{"formula": "bare (111)-oriented bixbyite In₂O₃ surface", "case": "etch step CCl4(g) → CCl3 (near the surface, with no covalent bond to it) + Cl (on 2 In), where the CCl3 is held as a cation (CCl4 breaking its C-Cl bond), cell area 1.78 nm²", "xc": "r2SCAN+rVV10", "Δμz per cell (surface with adsorbed products − initial surface, z pointing out of the surface) [e Å]": 0.87}
{"formula": "nitrogen substituting for oxygen near the interface of amorphous HfO₂ on amorphous InGa₃Zn₂O₈", "case": "distance from interface 1 into the amorphous InGa₃Zn₂O₈: 2.3 Å", "xc": "HISS", "remark": "one site in one model; includes a wider rearrangement of the stack; its depth differs with its charge; the same calculation in HSE06 missed its lab check", "E(+5/+4) − EV, with EV of amorphous InGa₃Zn₂O₈ [eV]": 1.36, "E(+4/0) − EV, with EV of amorphous InGa₃Zn₂O₈ [eV]": 2.81}
{"formula": "amorphous mixed oxide of indium, gallium and zinc in the atomic proportions 2:1:2", "case": "O atom (bonded to 2 In, 1 Ga and 1 Zn; 3.09 Å from the defect) at interstitial H (charge -1; as a hydroxyl; nearest metals Zn at 2.4 Å, In at 2.5 Å, Zn at 2.6 Å, Zn at 3.0 Å and In at 3.0 Å)", "xc": "HSE06 on r2SCAN geometries", "remark": "such values missed their lab check; a learned potential made the glass; it may ionize in a larger cell; metals trap two of the electrons, and in HSE06 such forms are almost never as stable as charge +1; includes a lasting rearrangement of the glass", "¹⁷O QCC (C_Q) [MHz]": 3.64}
{"formula": "cleavage of the Si–N bond by HF in water for the SiF₃-NHSi(CH₃)₃ cluster model of SiCN", "case": "extra explicit waters: 3, etchant: 1 M, mechanism: associative", "xc": "r2SCAN-D4/SMD//B3LYP-D4", "remark": "this method missed its lab check", "Gibbs free energy of TS4 (Si–N cleavage and H transfer) relative to the separated reactants at 25 °C [kJ mol⁻¹]": 5.7, "Gibbs free energy of the product complex relative to the separated reactants at 25 °C [kJ mol⁻¹]": -78.3}
{"formula": "α-Al2O3", "sg": "R-3c", "case": "F on O's site next to Ga on Al's site, in its lowest form at each charge", "xc": "HSE06", "remark": "its two charges lie on unlike sites or axes; not checked against measurements", "transition level (1-/1+) above Ev [eV]": 6.58, "pressure derivative of the (+1/-1) level position above the valence-band maximum [meV/GPa]": 31, "pressure coefficient of the (+1/-1) transition level relative to the conduction band, as depth below the CBM [meV/GPa]": 20}
{"formula": "the reaction CH3CH2I* → C2H5* + I* on Rh(111) precovered with 1.9 (EtCp) per nm²", "case": "1.57 nm² cell", "xc": "r2SCAN+rVV10//rev-vdW-DF2", "remark": "not checked against measurements; the slab's lower magnetic state isn't used", "reaction energy E_rxn, non-interacting separate adsorbates [eV]": -1.38}
{"formula": "β-Si3N4(0001) with 6.0 NH2 and 6.0 NH per nm²", "case": "band of the rock of CH2 bonded to C and N (mixed with the rock of CH3 bonded to C; rock of CH3 bonded to N; the higher in wavenumber of 2 such; one mode per cell) at the reacting site after the step N-Hf(NH2)(NEtMe)2* + NH3 → N-Hf(NH2)2(NEtMe)* + HNEtMe (earlier: Hf(NEtMe)4 binds at N-H and loses NEtMe as HNEtMe, then NH3 replaces the grafted group's NEtMe with NH2, releasing HNEtMe), 1.5 nm² cell", "xc": "r2SCAN+rVV10", "remark": "the product may have lower forms", "band composition (share of the assigned motion) [%]": 25}
{"formula": "2H-phase WS₂ (P63/mmc) with 4.17% Tc-for-W substitution (dopant concentration 7.7×10²⁰ cm⁻³)", "case": "bulk layered material, dopants in the neutral charge state, periodically repeated, pristine-host r2SCAN+rVV10 cell, C2v (mm2) point symmetry at the dopant site, without SOC", "xc": "LAK on r2SCAN+rVV10 geometries", "remark": "not checked against measurements; another form is close in energy, and other methods may prefer it", "centroid of the second-lowest minority-spin Tc d band in the conduction band, measured from the valence band maximum [eV]": 2.13, "second-lowest minority-spin Tc d conduction-band level, bottom above the VBM [eV]": 1.97, "top of the second-lowest minority-spin Tc d state within the conduction band, measured from the VBM [eV]": 2.31, "filling fraction of the second-lowest Tc d level in the conduction band for the minority spin [%]": 0.0, "Tc-projected weight of the second-lowest minority-spin Tc d level in the conduction band [%]": 36}
{"formula": "H₃O⁺-assisted hydrolysis of GeH₂(OH)–SeGeH₃ (a cluster mimicking GeSe) at the Ge–Se bond in water", "case": "extra explicit waters: 3, etchant: 1 M, mechanism: associative", "xc": "PBE0-D3(BJ)/SMD//B3LYP-D4", "remark": "this method missed its lab check; probably too high, as the hydronium must stay beside the bond", "ΔGRC relative to isolated reactants (T = 25 °C) [kJ mol⁻¹]": 18.6, "Gibbs energy of TS1 with respect to the separated reactants at 25 °C, step with 4 H transfers [kJ mol⁻¹]": 97.4, "free energy ΔG of the first reaction intermediate (scissile bond intact) relative to the separate reactants at 25 °C [kJ mol⁻¹]": 92.3, "ΔG(IM2) relative to isolated reactants (adduct, T = 25 °C) [kJ mol⁻¹]": 79.4, "Gibbs free energy of the product complex relative to the separated reactants at 25 °C [kJ mol⁻¹]": 56.2}
{"formula": "amorphous mixed oxide of indium, gallium and zinc in the atomic proportions 2:1:3", "case": "Zn atom (bonded to 4 O; 3.91 Å from the defect) at interstitial H (charge -1; as H on metal; nearest metals Zn at 1.6 Å, In at 1.9 Å, Zn at 2.4 Å, Zn at 2.5 Å and Ga at 2.9 Å)", "xc": "LAK on r2SCAN geometries", "remark": "such values missed their lab check; a learned potential made the glass; usually not the lowest form at this charge", "⁶⁷Zn quadrupole coupling constant (C_Q) [MHz]": -13.6}
{"formula": "interstitial oxygen just below the silicon-terminated (021) surface of ZrSi₂", "case": "axes c < a < b, the most weakly bound atom of an adsorbed layer of 9.8 O atoms/nm² (6 per cell), with the others left on the surface, most stable site 2.58 to 5.16 Å deep", "xc": "rev-vdW-DF2", "largest O-induced displacement of a host atom (all O atoms in the cell combined) [Å]": 1.13, "host-lattice strain energy per cell due to all O atoms [eV]": 3.02}
{"formula": "wurtzite AlN", "case": "C-O pair (C_N–O_N), charge -1, spin 1/2, about Cs symmetry, nucleus: C with 4 Al at 1.89 to 1.90 Å, part of the defect, 3.57 Å from the atom with the most spin", "xc": "DD-PBE0 on HSE06 geometries", "remark": "this charge is never the stable one", "spin-up minus spin-down electron count in the atom's Voronoi cell [electrons]": 0.004}